Calculated properties

bare W-terminated (0001) surface of WC, reaction Mo(CO)6 → Mo(CO)5* + CO*, 0.88 nm² cell by r2SCAN+rVV10 (remark: this method missed its lab check on barriers; a lower path may exist) → activation barrier (from the adsorbed state) 4.77 eV, transition-state energy (relative to the separated reactants) -0.40 eV
Ge(100) (2×1) reconstructed surface with every dimer atom capped by one H, reaction MoF6 → MoF5* + F*, 1.28 nm² cell by rev-vdW-DF2//r2SCAN+rVV10 (remark: r2SCAN+rVV10 missed its lab check on barriers; a structure isn't fully relaxed; an electron probably moves on adsorption; its electronic state is in doubt) → activation barrier (from the adsorbed state) 1.80 eV
bare Cu(111) surface, reaction C5H9O2* → C4H9* + CO2 at a full inhibitor layer of pivalic acid (bound by tBuCOOH → C5H9O2* + ½ H2; 3.4 per nm²), 1.48 nm² cell by r2SCAN+rVV10 (remark: this method missed its lab check on layers' densities and losses) → activation barrier 2.76 eV, reaction energy (to the separated products) 1.45 eV
GaN(0001) with 0.75 ML OH + 0.25 ML H<sub>2</sub>O on the surface Ga atoms, reaction O-H* + MoO2Cl2 → O-MoO2Cl* + HCl, 1.05 nm² cell by HSE06-D3(BJ)//r2SCAN+rVV10 (remark: r2SCAN+rVV10 missed its lab check on barriers; a lower path may exist; includes a rearrangement of the surface; other bonds change too; the polar slab has an unscreened field; the slab has a lower form) → activation barrier (from the adsorbed state) 1.10 eV
copper native-oxide model Cu<sub>2</sub>O(100) (5.6 bridging OH nm⁻²) with the O-MoOF<sub>3</sub>* formed by O-H* + MoOF<sub>4</sub> → O-MoOF<sub>3</sub>* + HF, reaction MoOF3* + H2 → MoHF3(OH)*, 1.43 nm² cell by r2SCAN+rVV10 (remark: not checked against measurements; the precursor's own reaction is doubtful) → activation barrier (from the adsorbed state) 1.53 eV, transition-state energy (relative to the separated reactants) 1.44 eV, reaction energy (from the separated reactants to the adsorbed products) 1.00 eV
bare TiN(100), reaction CHO2* + H2 → HCOOH + H* at a full inhibitor layer of HCOOH (bound by HCOOH → CHO2* + ½ H2; 5.6 per nm²), 1.78 nm² cell by rev-vdW-DF2//r2SCAN+rVV10 (remark: r2SCAN+rVV10 missed its lab check on layers' densities and losses; a higher saddle may lie on the way) → activation barrier (from the adsorbed state) 1.98 eV, transition-state energy (relative to the separated reactants) 1.90 eV
disordered RuO<sub>2</sub> layer on Ru(0001), with 3.8 OH per nm² (a model of ruthenium's native oxide), reaction O-H* + Zr(NMe2)4 → O-Zr(NMe2)3* + HNMe2 (Zr(NMe2)4 = tetrakis(dimethylamido)zirconium), 1.57 nm² cell by RPBE//r2SCAN+rVV10 (remark: r2SCAN+rVV10 missed its lab check on barriers; includes a change of the surface's moments; includes a rearrangement of the surface; its electronic state is in doubt; one patch of a glass that a learned potential made) → activation barrier (from the adsorbed state) 0.40 eV
bare Ru(0001), reaction C6H9* + H2O → BuCCH + OH* at a full inhibitor layer of 1-hexyne (bound by BuCCH → C6H9* + ½ H2; 6.3 per nm²), 1.57 nm² cell by r2SCAN+rVV10 (remark: this method missed its lab check on layers' densities and losses; a higher saddle may lie on the way; a lower path may exist) → activation barrier (from the adsorbed state) 1.51 eV, transition-state energy (relative to the separated reactants) 1.33 eV